DFT results

bare W(110), reaction [C2H5O]* + Hf(MeCp)2Me(OMe) → Me* + [C2H5O]Hf(MeCp)2(OMe) (Hf(MeCp)2Me(OMe) = methoxo(methyl)bis(methylcyclopentadienyl)hafnium) at a full inhibitor layer of ethanol (bound by EtOH → C2H5O* + ½ H2; 6.7 per nm²), 1.48 nm² cell | r2SCAN+rVV10 (remark: an inhibitor lifts off the surface, over an unknown barrier; includes a rearrangement of the surface) | Bader charge of the reacting W atom at the transition state -0.03 e | Bader charge of the reacting O atom at the transition state -1.22 e | Bader charge of the reacting Hf atom at the transition state 2.42 e | Bader charge of the reacting C atom at the transition state -0.43 e